Calculated properties

When HfO5W (Cc, no. 9) is calculated with r2SCAN+rVV10, the volume per atom is 12.0 Å³ per atom. We ran r2SCAN+rVV10 on F7GaPd (C2221, no. 20) and found that its enthalpy of formation is -2.05 eV atom⁻¹.